Computed values

Calculations on Rb2CaHgF6 [Fm-3m] with DFT-HSE06 yield a theoretical least direct gap of 5.68 eV, a theoretical band gap with spin-orbit coupling of 5.19 eV and a theoretical least direct gap with spin-orbit coupling of 5.54 eV.
With DFT-r2SCAN, we obtain for La2YAu [Imm2] a formation energy of -0.40 eV per atom.
Calculations on CaZr4S8 [R-3m] with DFT-r2SCAN yield a reflectance (450 nm) of 36 %, a reflectance (550 nm) of 26 %, a reflectance (633 nm) of 18 % and a reflectance (650 nm) of 17 %.
Calculations on Co4AuSe8 [F-43m] with DFT-r2SCAN yield a magnetic moment of 0.00 μB per atom.
With DFT-r2SCAN, we obtain for SrMg2Zn2Si2 [R-3m] an electrons per atom (filled shells, Zn 3d) of 10, a band centre from the Fermi level (filled shells, Zn 3d) of -8.32 eV, an electrons per atom (filled shells, Si 3p) of 4.2 and a band centre from the Fermi level (filled shells, Si 3p) of -3.51 eV.
Calculations on CaCuF5 [C2/c] with DFT-r2SCAN yield an elastic constant (C44) of 38.3 GPa, an elastic constant (C55) of 57.1 GPa, an elastic constant (C66) of 18.7 GPa, an elastic constant (C15) of 51.2 GPa, an elastic constant (C25) of -19.7 GPa and an elastic constant (C35) of -25.2 GPa.
With DFT-HSE06, we obtain for K2SrGeO4 [I-4] a theoretical band gap of 4.72 eV.
Calculations on BaMg2AgGe [I4mm] with DFT-r2SCAN yield a shear modulus of 26.2 GPa, a Young's modulus of 65.9 GPa, a Poisson ratio of 0.26, a density of 4.76 g/cm³, a hydrostatic bulk modulus of 45.0 GPa and a universal anisotropy index of 0.28.